Computed values

According to DFT-PBEsol, Y6FeSn2 intermetallic (space group P-62m) has a transverse speed of sound in a polycrystal of 2.355 km/s and an elastic Debye temperature of 262.4 K.
At the OFR2 level, MnPd3Pt2 intermetallic (space group C2) (remark: not the ground state) shows a density of states within about 0.4 eV of the Fermi level of 1.065 states/eV per atom, a spin polarisation near the Fermi level of 18.20 % and a largest spin moment on one atom of 4.028 μB.
According to DFT-HSE06, Ga substituting for Al (site 2 of 2) in lanthanum aluminum nitride (La9Al3N2) (space group P-3m1) (1 in 6) has a density of states within about 0.4 eV of the Fermi level of 0.603 states/eV per atom.
According to MACE-MPA-0 (machine-learned potential), the (100) surface of TiSiC2 (space group P-4m2) (11.1 Å film) has a surface energy of 1.79 J/m².
According to DFT-PBEsol, K substituting for Ba in barium lanthanum titanium oxide (BaLaTi2O5) (space group P4/mmm) (1 in 4) has a density of states within about 0.4 eV of the Fermi level of 0.361 states/eV per atom.
At the MS-PBEl level, a neutral vacant Ga site (site 2 of 2) in ordered In0.5Ga0.5P (space group Cm) (32-atom cell, from the pure elements) (remark: doubtful: it includes the strain energy of another functional's geometry) shows a formation energy of 4.54 eV.
According to r²SCAN+D4, O substituting for N (site 3 of 5) in AlGa5N5As (space group Cm) (1 in 15) has a substitution energy of -0.87 eV.
At the DFT-PBEsol level, the (010) surface of SrHN (space group Pnma) (5.8 Å film) shows an electron affinity of 1.98 eV.
According to DFT-HSE06, Rb substituting for Sr (6-fold site) in strontium molybdenum oxide (Sr2MoO5) (space group C2/m) (1 in 8) has a lattice constant a of 12.73 Å, a lattice constant b of 6.422 Å, a lattice constant c of 7.179 Å, a mean distance from the doped site to its 6 nearest neighbours of 2.855 Å and a change in volume per atom of 3.084 %.
At the DFT-r2SCAN level, a neutral Cr-on-Mn antisite defect in manganese chromium gallium sulfide (Mn2Cr3GaS8) (space group R-3m) (28-atom cell, from the pure elements) (remark: doubtful: it includes the strain energy of another functional's geometry) shows a formation energy of 1.11 eV.
According to DFT-r2SCAN, PbSnGa2Pt2Ba2Ge2 (space group C2) has a volume of 23.9 Å³ per atom.
At the r²SCAN+SOC level, the (100) surface of VMoRu intermetallic (space group P4/nmm) (12.1 Å film) shows a work function of 3.83 eV.